First-principles data

RPBE gives migration of the rhodium vacancy along the Σ3 (111)/[1-10] symmetrical tilt boundary in RhAl with the CsCl structure (remark: not checked against measurements) a segregation energy from the same defect in bulk RhAl (negative if bound) of -0.15 eV.